DFT results

Within r2SCAN meta-GGA, the W_Mo + C_i defect complex in Mo (molybdenum) [#229] (separated by 1.96 Å, 4 host atoms adjacent to both, 5 Mo around C, 108-site supercell) (remark: not checked against measurements) is found to have a binding energy (positive if they attract) of -0.067 eV.

The Ti_Ru + O_i defect complex in Ru (ruthenium) [#194] (separated by 2.74 Å, 3 host atoms adjacent to both, 4 Ru around O, 96-site supercell) was studied in PBEsol on rescaled r2SCAN geometries (remark: not checked against measurements; may not be converged with the k-mesh), where its binding energy (positive if they attract) equals 0.071 eV.